According to learned potential, on a structure that it relaxed and DFT didn't, the (011) surface of RhAs (Pnma) has an adsorption energy of atomic hydrogen with the structure optimized and evaluated by a machine-learning potential of 0.17 eV, an adsorption energy E_ads of CH3 (structure optimized and energy computed with a machine-learning interatomic potential) of 0.47 eV and a MLP-predicted Ead of H minus that of CH3 on the MLP-relaxed structure of -0.30 eV.